Computed values

(0001) face of beta-Si₃N₄ carrying 6.0 NH₂ sites and 6.0 NH sites per nm², band of the symmetric N-H stretch of weakly hydrogen-bonded NH2 bonded to Si (4 modes per cell) at the reacting site before the step N-MoF5* + NH3 → N-MoF4(NH2)* + HF (earlier: MoF6 binds at N-H and loses F as HF; one surface proton had also moved), cell area 1.5 nm² | rev-vdW-DF2 | mean length of the bonds involved in the stretch 1.022 Å